First-principles data

formula  space group  system  method  remark  result
LuRhIn  Pnma  r2SCAN structure, axes b < a < c  r2SCAN with spin–orbit coupling + Boltzmann transport with a constant mean free path  the same calculation in r2SCAN missed its lab check; so anisotropic that a polycrystal's value can lie far from the mean  ordinary weak-field Hall coefficient at 295 K (negative if electron-like) (field along a) 4.35 ×10⁻¹⁰ m³/C; ordinary weak-field Hall coefficient at 295 K (negative if electron-like) (field along b) 2.71 ×10⁻¹⁰ m³/C; ordinary weak-field Hall coefficient at 295 K (negative if electron-like) (field along c) 2.52 ×10⁻¹⁰ m³/C; ordinary weak-field Hall coefficient at 295 K (negative if electron-like) (averaged over directions) 3.19 ×10⁻¹⁰ m³/C
SrNiIn₄  Cmcm  r2SCAN structure, axes a < c < b  PBEsol + Boltzmann transport with a constant mean free path  the same calculation in r2SCAN missed its lab check  ordinary weak-field Hall coefficient at 295 K (negative if electron-like) (field along a) -1.51 ×10⁻¹⁰ m³/C; ordinary weak-field Hall coefficient at 295 K (negative if electron-like) (field along b) 0.339 ×10⁻¹⁰ m³/C; ordinary weak-field Hall coefficient at 295 K (negative if electron-like) (field along c) 2.29 ×10⁻¹⁰ m³/C; ordinary weak-field Hall coefficient at 295 K (negative if electron-like) (averaged over directions) 0.372 ×10⁻¹⁰ m³/C
Zr₃Cu₄Si₂  P6̄2m  r2SCAN structure  PBEsol + Boltzmann transport with a constant relaxation time  the same calculation in r2SCAN missed its lab check on Hall coefficients for a constant mean free path; a component's sign depends on the scattering that is assumed  ordinary weak-field Hall coefficient at 295 K (negative if electron-like) (field along a) -3.31 ×10⁻¹⁰ m³/C; ordinary weak-field Hall coefficient at 295 K (negative if electron-like) (field along c) 1.72 ×10⁻¹⁰ m³/C; ordinary weak-field Hall coefficient at 295 K (negative if electron-like) (averaged over directions) -1.63 ×10⁻¹⁰ m³/C
LuPt₂Si₂  I4/mmm  r2SCAN structure  PBEsol + Boltzmann transport with a constant mean free path  the same calculation in r2SCAN missed its lab check; a component's sign depends on the scattering that is assumed  ordinary weak-field Hall coefficient at 295 K (negative if electron-like) (field along a) 1.86 ×10⁻¹⁰ m³/C; ordinary weak-field Hall coefficient at 295 K (negative if electron-like) (field along c) 0.497 ×10⁻¹⁰ m³/C; ordinary weak-field Hall coefficient at 295 K (negative if electron-like) (averaged over directions) 1.41 ×10⁻¹⁰ m³/C
YNi2  Fd-3m  r2SCAN structure  PBEsol + Boltzmann transport with a constant mean free path  the same calculation in r2SCAN missed its lab check; the mean Hall coefficient's sign depends on the scattering that is assumed  ordinary weak-field Hall coefficient at 295 K (negative if electron-like) -1.75 ×10⁻¹⁰ m³/C
Chevrel-type CdMo₆S₈  -  r2SCAN structure  PBEsol + Boltzmann transport with a constant mean free path  the same calculation in r2SCAN missed its lab check  ordinary weak-field Hall coefficient at 295 K (negative if electron-like) (field along a) 1.87 ×10⁻¹⁰ m³/C; ordinary weak-field Hall coefficient at 295 K (negative if electron-like) (field along c) -6.45 ×10⁻¹⁰ m³/C; ordinary weak-field Hall coefficient at 295 K (negative if electron-like) (averaged over directions) -0.907 ×10⁻¹⁰ m³/C
PdPb₂  I4/mcm  r2SCAN structure  r2SCAN + Boltzmann transport with a constant relaxation time  this method missed its lab check on Hall coefficients for a constant mean free path; a component's sign depends on the scattering that is assumed  ordinary weak-field Hall coefficient at 295 K (negative if electron-like) (field along a) 0.270 ×10⁻¹⁰ m³/C; ordinary weak-field Hall coefficient at 295 K (negative if electron-like) (field along c) -2.22 ×10⁻¹⁰ m³/C; ordinary weak-field Hall coefficient at 295 K (negative if electron-like) (averaged over directions) -0.559 ×10⁻¹⁰ m³/C
MoSi2-type Zr₂Pd  I4/mmm  -  PBEsol + Boltzmann transport with electron-phonon scattering  the same calculation in r2SCAN missed its lab check on Hall coefficients for a constant mean free path  ordinary weak-field Hall coefficient at 295 K (negative if electron-like) (field along a) 2.69 ×10⁻¹⁰ m³/C; ordinary weak-field Hall coefficient at 295 K (negative if electron-like) (field along c) -2.85 ×10⁻¹⁰ m³/C; ordinary weak-field Hall coefficient at 295 K (negative if electron-like) (averaged over directions) 0.841 ×10⁻¹⁰ m³/C; phonon-limited Hall mobility at 295 K (from the means over directions) 4.2 cm²/(V s)
Hf₂Ni₂Sn  P4₂/mnm  r2SCAN structure  LAK + Boltzmann transport with a constant relaxation time  the same calculation in r2SCAN missed its lab check on Hall coefficients for a constant mean free path; the mean Hall coefficient's sign depends on the scattering that is assumed  ordinary weak-field Hall coefficient at 295 K (negative if electron-like) (field along a) 3.96 ×10⁻¹⁰ m³/C; ordinary weak-field Hall coefficient at 295 K (negative if electron-like) (field along c) 20.5 ×10⁻¹⁰ m³/C; ordinary weak-field Hall coefficient at 295 K (negative if electron-like) (averaged over directions) 9.46 ×10⁻¹⁰ m³/C
BaAu₅  P6/mmm  r2SCAN structure  PBEsol + Boltzmann transport with a constant mean free path  the same calculation in r2SCAN missed its lab check; a component's sign depends on the scattering that is assumed; so anisotropic that a polycrystal's value can lie far from the mean  ordinary weak-field Hall coefficient at 295 K (negative if electron-like) (field along a) -0.519 ×10⁻¹⁰ m³/C; ordinary weak-field Hall coefficient at 295 K (negative if electron-like) (field along c) -2.73 ×10⁻¹⁰ m³/C; ordinary weak-field Hall coefficient at 295 K (negative if electron-like) (averaged over directions) -1.25 ×10⁻¹⁰ m³/C
Y₂Ir₃Si₅  Ibam  r2SCAN structure, axes c < a < b  LAK + Boltzmann transport with a constant relaxation time  the same calculation in r2SCAN missed its lab check on Hall coefficients for a constant mean free path  ordinary weak-field Hall coefficient at 295 K (negative if electron-like) (field along a) 5.00 ×10⁻¹⁰ m³/C; ordinary weak-field Hall coefficient at 295 K (negative if electron-like) (field along b) -5.20 ×10⁻¹⁰ m³/C; ordinary weak-field Hall coefficient at 295 K (negative if electron-like) (field along c) 7.37 ×10⁻¹⁰ m³/C; ordinary weak-field Hall coefficient at 295 K (negative if electron-like) (averaged over directions) 2.39 ×10⁻¹⁰ m³/C
CsGa₇  R3̄m  r2SCAN structure  HSE06 + Boltzmann transport with a constant mean free path  the same calculation in r2SCAN missed its lab check; a component's sign depends on the scattering that is assumed; so anisotropic that a polycrystal's value can lie far from the mean  ordinary weak-field Hall coefficient at 295 K (negative if electron-like) (field along a) -75.9 ×10⁻¹⁰ m³/C; ordinary weak-field Hall coefficient at 295 K (negative if electron-like) (field along c) -19.1 ×10⁻¹⁰ m³/C; ordinary weak-field Hall coefficient at 295 K (negative if electron-like) (averaged over directions) -57.0 ×10⁻¹⁰ m³/C
TiRuGe  Ima2  r2SCAN structure, axes c < a < b  r2SCAN with spin–orbit coupling + Boltzmann transport with a constant relaxation time  the same calculation in r2SCAN missed its lab check on Hall coefficients for a constant mean free path; so anisotropic that a polycrystal's value can lie far from the mean  ordinary weak-field Hall coefficient at 295 K (negative if electron-like) (field along a) -6.82 ×10⁻¹⁰ m³/C; ordinary weak-field Hall coefficient at 295 K (negative if electron-like) (field along b) 9.29 ×10⁻¹⁰ m³/C; ordinary weak-field Hall coefficient at 295 K (negative if electron-like) (field along c) -6.60 ×10⁻¹⁰ m³/C; ordinary weak-field Hall coefficient at 295 K (negative if electron-like) (averaged over directions) -1.38 ×10⁻¹⁰ m³/C
Y₄C₅  Pbam  r2SCAN structure, axes c < a < b  HSE06 + Boltzmann transport with a constant mean free path  the same calculation in r2SCAN missed its lab check  ordinary weak-field Hall coefficient at 295 K (negative if electron-like) (field along a) -2.33 ×10⁻¹⁰ m³/C; ordinary weak-field Hall coefficient at 295 K (negative if electron-like) (field along b) -4.46 ×10⁻¹⁰ m³/C; ordinary weak-field Hall coefficient at 295 K (negative if electron-like) (field along c) 11.9 ×10⁻¹⁰ m³/C; ordinary weak-field Hall coefficient at 295 K (negative if electron-like) (averaged over directions) 1.70 ×10⁻¹⁰ m³/C
SrGa₂H₂  P3̄m1  r2SCAN structure  HSE06 + Boltzmann transport with a constant mean free path  the same calculation in r2SCAN missed its lab check; its Fermi surface is small, so slight doping could change this greatly; the mean Hall coefficient's sign depends on the scattering that is assumed  ordinary weak-field Hall coefficient at 295 K (negative if electron-like) (field along a) -248 ×10⁻¹⁰ m³/C; ordinary weak-field Hall coefficient at 295 K (negative if electron-like) (field along c) 157 ×10⁻¹⁰ m³/C; ordinary weak-field Hall coefficient at 295 K (negative if electron-like) (averaged over directions) -113 ×10⁻¹⁰ m³/C
NaPt3B  P6/mmm  r2SCAN structure  LAK + Boltzmann transport with a constant mean free path  the same calculation in r2SCAN missed its lab check; a component's sign depends on the scattering that is assumed  ordinary weak-field Hall coefficient at 295 K (negative if electron-like) (field along a) -1.54 ×10⁻¹⁰ m³/C; ordinary weak-field Hall coefficient at 295 K (negative if electron-like) (field along c) 1.98 ×10⁻¹⁰ m³/C; ordinary weak-field Hall coefficient at 295 K (negative if electron-like) (averaged over directions) -0.366 ×10⁻¹⁰ m³/C